DFT results

optB88-vdW//rev-vdW-DF2 run on the reaction CH3C(C)CC(CH2)CH2* → CH3C(C)CC(CH)CH2* + H* on Ru(10-15) (remark: not checked against measurements) finished: ΔrE for separately adsorbed species = -0.03 eV
rev-vdW-DF2 run on the reaction Al(C2H5)3F* → Al(C2H5)3* + F* on Al/Ir-terminated IrAl(110) (remark: this method puts whole depositions too far uphill; a bond is so stretched that an adsorbate may be little more than its pieces) finished: ΔrE for separately adsorbed species = 0.64 eV
optB88-vdW//rev-vdW-DF2 run on surface step Al(CH3)* + H* → Al* + CH4* on a NiAl(110) surface terminated by both Al and Ni (remark: this method puts whole depositions too far uphill) finished: ΔrE for separately adsorbed species = 0.61 eV
RPBE//rev-vdW-DF2 run on CH3CH2CH2C* → CH3CH2CHC* + H* on Ir(111) (remark: not checked against measurements) finished: ΔrE for separately adsorbed species = 0.30 eV
RPBE//rev-vdW-DF2 run on reaction SiOCH(CH2N(CH3)2)(CH3)* → dmap* + Si* on Ni/Si-terminated NiSi(010) (axes b < a < c), dmap: 1-dimethylamino-2-propoxide (remark: not checked against measurements) finished: ΔrE for separately adsorbed species = -0.09 eV
optB88-vdW//r²SCAN+rVV10 run on bare W(110), reaction Hf(NMe2)4 → Hf(NMe2)3* + NMe2* (Hf(NMe2)4 = tetrakis(dimethylamido)hafnium) at a full inhibitor layer of trichloro(propyl)silane (bound by Si(nPr)Cl3 → SiC3H7* + 3 Cl*; 1.3 per nm²), 1.48 nm² cell (remark: not checked against measurements; the inhibitors move aside, over an unknown barrier) finished: ΔE_rxn (separated reactants → adsorbed products) = -2.04 eV
rev-vdW-DF2 run on reaction Ti(NH2)(Cp)* → Ti(NH2)* + (Cp)* on N/Ti-terminated TiN(100) (remark: this method puts whole depositions too far uphill) finished: ΔrE for separately adsorbed species = 2.03 eV
r²SCAN+rVV10 run on amorphous Si3N4, surface groups: 4.3 NH2/nm² + 4.3 NH/nm², reaction [C5HF6O2]* + HfCp(NMe2)3 → NMe2* + [C5HF6O2]Hf(C5H5)(NMe2)2 (HfCp(NMe2)3 = (cyclopentadienyl)tris(dimethylamido)hafnium) at a full inhibitor layer of hexafluoroacetylacetone (enol) (bound by Hhfac + NH2* → C5HO2F6* + NH3; 1.7 per nm²), 1.16 nm² cell (remark: not checked against measurements; its edge-sharing tetrahedra may be unusually reactive; one patch of a glass that a learned potential made; the slab has a lower form) finished: ΔE_rxn (separated reactants → adsorbed products) = -0.95 eV, overall energy change of reaction from isolated reactants to isolated products = -0.73 eV